Simulation summary

PbZn3Se2Te2 [#38] (in the PbCd3Se2Te2 lattice) was studied in AK13, where its mean electronic relative permittivity equals 7.261 and its long-wavelength refractive index (mean over directions) equals 2.695.

Ca2Sn3O8 [#12] (+1% [010] uniaxial strain) was studied in r²SCAN+D3(BJ), where its mean electronic relative permittivity equals 3.450 and its long-wavelength refractive index (mean over directions) equals 1.857.

Within PBEsol+U, Pb2HfTiO6 [#8] is found to have a mean electronic relative permittivity of 6.538 and a long-wavelength refractive index (mean over directions) of 2.557.

Within PBEsol, Ba3Sc2S6 [#139] (remark: doubtful) is found to have a mean electronic relative permittivity of 6.068 and a long-wavelength refractive index (mean over directions) of 2.463.

BaCu2TiS3Se [P1] was studied in AK13 (remark: doubtful), where its mean electronic relative permittivity equals 6.865 and its long-wavelength refractive index (mean over directions) equals 2.620.

NaInO2 [#194] was studied in AM05, where its mean electronic relative permittivity equals 3.825, its long-wavelength refractive index (mean over directions) equals 1.956 and its birefringence (extraordinary less ordinary index) equals -0.238.

Within PBEsol, Ag3In2GaS6 [#12] (remark: doubtful: it relaxed to a cell whose proportions differ from the given one's by over 8%) is found to have a mean electronic relative permittivity of 7.755 and a long-wavelength refractive index (mean over directions) of 2.785.

Within PBEsol, Ga2Al4P3As3 [#156] (remark: doubtful) is found to have a mean electronic relative permittivity of 9.764 and a long-wavelength refractive index (mean over directions) of 3.125.